Crystal	Symmetry	System	Method	Remark	Result
Cd2Si2PAs3	C2	-	LDA	-	volume per atom 22.5 Å³/atom
Ga2PSb	Cm	-	evGW0@r²SCAN	-	calculated min. direct gap 1.308 eV
Mg3CaP2N6	P1	-	r²SCAN	-	CBM effective mass 0.42 m_e
YKSe2	P-3m1	-	HSE	-	calculated E_gap 2.92 eV
ZnMg3Se4	R-3m	at 5 GPa	PET-OMat-S (machine-learned potential)	-	isotropic average of the lattice thermal conductivity tensor at 300 K 2.331 W/m·K; κL (⊥ c, 300 K) 2.258 W/m·K; κL,c(300 K) 2.476 W/m·K; isotropic average of the lattice thermal conductivity tensor at 300 K in the absence of isotopic disorder 2.361 W/m·K
SrZnSi	P63/mmc	on the lattice of BaZnSi	GGA-PBEsol	-	electronic density of states near the Fermi level (within about 0.2 eV) 0.336 states/eV per atom
CoCuP	F-43m	-	GGA-PBEsol	without LO-TO splitting	ω_max(Γ) 364 cm⁻¹
Sn3Se2I2	C2/m	-	PET-OMAD-S (machine-learned potential)	doubtful: it relaxed to a cell whose proportions differ from the given one's by over 8%	volume per atom 33.2 Å³/atom
Ni2MgP2	I4/mmm	-	LDA	-	volume per atom 12.8 Å³/atom
Zn2PtHf3	P-3m1	-	SOGGA11	-	volume per atom 18.8 Å³/atom
InSc4YN6	P-3m1	-	GGA-PBEsol	-	volume per atom 11.9 Å³/atom
Lu2ZrIn	P4/mmm	on the lattice of Sc2ZrIn	HISS	-	calculated E_gap 0.00 eV